Computed values

trigonal Pd2AgSn2 (P3m1), neutral Pd-on-Ag antisite, 30-atom cell
functional: rSCAN
density of states within about 0.4 eV of the Fermi level: 0.313 states/eV per atom